First-principles data

formula  symmetry  system  method  remark  result
MgCoF5  C2/c  neutral Co monovacancy, 28 atoms per supercell  r2SCAN0  not the ground state  calculated gap between filled and empty levels 0.372 eV; net spin moment of the cell 15 μB; largest spin moment on one atom 3.510 μB
MgPb2Se3  P-3m1  neutral antisite Pb on the Se sublattice (site 4 of 4), 48 atoms per supercell  HSE  doubtful: the moment doesn't fit the electron count, so bands are partly filled on this k-mesh  calculated gap between filled and empty levels 0.000 eV; net spin moment of the cell 2.498 μB; largest spin moment on one atom 0.563 μB
ZrReS4  -  two-dimensional (2D) nanosheet  rev-vdW-DF2  -  calculated gap between filled and empty levels 0.000 eV
Ba3NiO4  R-3c  Cr substituting for Ni, 1 in 4  HSE  -  calculated gap between filled and empty levels 1.411 eV; net spin moment of the cell 8 μB; largest spin moment on one atom 1.709 μB
niobium diarsenide  C2/m  Co incorporated on the As sublattice (8-fold site), 1/24 substitution  r2SCAN+rVV10  -  calculated gap between filled and empty levels 0.000 eV
TaNbP2  Pc  S substituting for P (next to 4 Nb and 2 Ta), 6.25% S  GGA-PBEsol  -  calculated gap between filled and empty levels 0.000 eV
WMoSSe3  P2_1/m  neutral antisite S on the W sublattice, 24 atoms per supercell  HSE06+D3(BJ)  -  calculated gap between filled and empty levels 0.000 eV
BiInSb2Te6  -  As incorporated on the Te sublattice (next to 1 In and 2 Sb) in a sheet, 1/12 substitution  GGA-PBEsol  -  calculated gap between filled and empty levels 0.000 eV